First-principles data

PBEsol run on GaLaF6 [R-3, rhombohedral], constrained to the LaRhF6 lattice finished: mean nearest-neighbour distance = 1.952 angstrom, average distance from the Ga site to its 6 nearest neighbors = 1.899 angstrom
r2SCAN run on WPbCaO6 [P312, trigonal], constrained to the SrPbWO6 lattice finished: mean nearest-neighbour distance = 2.033 angstrom, average distance from the Ca site to its 6 nearest neighbors = 2.531 angstrom
r2SCAN run on AlInSc2N4 [C2/m, monoclinic], uniaxial [100] strain of -2.4%, laterally clamped finished: mean nearest-neighbour distance = 2.151 angstrom, shortest Sc–neighbor distance in the first coordination shell = 2.159 angstrom, largest Sc–ligand distance in the first coordination shell = 2.317 angstrom
HSE06 run on Cd5S3Te2 [I-4m2, tetragonal], uniaxial [001] strain of -2.25%, laterally clamped finished: mean nearest-neighbour distance = 2.626 angstrom, shortest S–neighbor distance in the first coordination shell = 2.554 angstrom, largest S–ligand distance in the first coordination shell = 2.567 angstrom
r2SCAN run on Hf3MgN4 [Pm-3m, cubic], [001], [110] shear strain component = +3.6% finished: mean nearest-neighbour distance = 2.243 angstrom, shortest N–neighbor distance in the first coordination shell = 2.243 angstrom, largest N–ligand distance in the first coordination shell = 2.243 angstrom
r2SCAN run on TaV2HfC4 [Pmm2, orthorhombic], constrained to the TiV2TaC4 lattice finished: mean nearest-neighbour distance = 2.092 angstrom, average distance from the Hf site to its 6 nearest neighbors = 2.185 angstrom
r2SCAN run on AlB2-type ZrB2 [P6/mmm, hexagonal], [11-20], [1-100] shear strain component = +6.75% finished: mean nearest-neighbour distance = 2.015 angstrom, shortest B–neighbor distance in the first coordination shell = 1.765 angstrom, largest B–ligand distance in the first coordination shell = 1.900 angstrom
r2SCAN run on V2ZrTa2N5 [P3m1, trigonal], constrained to the Ta2NbV2N5 lattice finished: mean nearest-neighbour distance = 2.133 angstrom, average distance from the Zr site to its 6 nearest neighbors = 2.272 angstrom
r2SCAN run on PtAuMoTa [Pmmm, orthorhombic], constrained to the TaMoRhPt lattice finished: mean nearest-neighbour distance = 2.769 angstrom, average distance from the Au site to its 12 nearest neighbors = 2.787 angstrom
rVV10 run on Te [P4_1, tetragonal] (remark: doubtful) finished: mean nearest-neighbour distance = 2.892 angstrom, average distance from the Te site to its 2 nearest neighbors = 2.892 angstrom
r2SCAN run on Mo3VTa2 [P4/mmm, tetragonal], constrained to the Ta2NbMo3 lattice finished: mean nearest-neighbour distance = 2.771 angstrom, average distance from the V site to its 8 nearest neighbors = 2.737 angstrom
r2SCAN run on CdZnAgTi [P4mm, tetragonal], constrained to the TiAgZnIn lattice finished: mean nearest-neighbour distance = 2.798 angstrom, average distance from the Cd site to its 12 nearest neighbors = 3.000 angstrom
r2SCAN run on Al2Se3 [R-3c], on the lattice of Cr2Se3 finished: mean nearest-neighbour distance = 2.500 angstrom, average distance from the Al site to its 6 nearest neighbors = 2.541 angstrom
r2SCAN run on InBN2 [P-4m2], +1.5% biaxial strain in the (110) plane, other dimensions held finished: mean nearest-neighbour distance = 1.803 angstrom, shortest In–neighbor distance in the first coordination shell = 2.136 angstrom, largest In–ligand distance in the first coordination shell = 2.136 angstrom
r2SCAN run on HfMo2N2 [Immm], on the lattice of HfTi2N2 finished: mean nearest-neighbour distance = 2.098 angstrom, average distance from the Mo site to its 4 nearest neighbors = 2.113 angstrom
r2SCAN run on D022-GaMn3, uniaxial [001] strain of +2%, laterally clamped finished: mean nearest-neighbour distance = 2.668 angstrom, shortest Ga–neighbor distance in the first coordination shell = 2.668 angstrom, largest Ga–ligand distance in the first coordination shell = 2.699 angstrom